1. dangling bond of Si3≡C• type near the SiO₂ interface with both polar faces of 4H-SiC (model 4), 0.8 Å into the 4H-SiC from interface 2, the C face, (000-1), of 4H-SiC against SiO2, total charge 0, reaction: C• + H2 → C-H + H: LC-ωPBE + transition-state theory with a kT/h prefactor (remark: one path at one site in one model; the same calculation in HSE06 missed its lab check) log10 of the zero-point-corrected forward rate per second (at 125 °C) 6.4, log10 of the zero-point-corrected forward rate per second (at 400 °C) 9.3, log10 of the zero-point-corrected reverse rate per second (at 125 °C) 4.2, log10 of the zero-point-corrected reverse rate per second (at 400 °C) 8.0